Calculated properties

AMSET without the carriers' screening of phonons (r2SCAN's bands fitted to HSE06's, with spin-orbit coupling) predicts that tetragonal AgBa2InO4 (P4/mbm, No. 127) (temperature: 600, bands: hse06, carriers: holes, doping: 19) has a Seebeck coefficient calculated with AMSET at 600 K and a hole concentration of 10¹⁹ cm⁻³ of 381 uV/K, an AMSET power factor S²σ at optimal hole doping at 600 K of 2.5 μW/(cm K²), a p-type PF_max (AMSET, best axis, 600 K) of 3.7 μW/(cm K²), a ratio of the maximum p-type power factor along the best axis to the worst-axis power factor at the same carrier concentration (AMSET, 600 K) of 39.9 and a p-type zT_max at 600 K for an assumed κ_lat of 0.13.